First-principles data

Crystal; Space group; System; Functional; Result
TaFe3Ni2; Fmm2; -; PBEsol; bulk modulus 207 GPa
Li2LaAlO4; I-42m, no. 121; -; LDA; bulk modulus 135 GPa
NbAsP; P4/nmm; on the lattice of HfAsP; PBEsol; "mean distance to the nearest neighbour 2.642 Å; mean distance from the Nb site to its 9 nearest neighbours 2.727 Å"
MgTa3C; Pm-3m, no. 221; -; r2SCAN; "density 11.95 g/cm³; mean distance to the nearest neighbour 2.338 Å; lattice constant a 4.317 Å; mean distance from the Ta site to its 2 nearest neighbours 2.159 Å"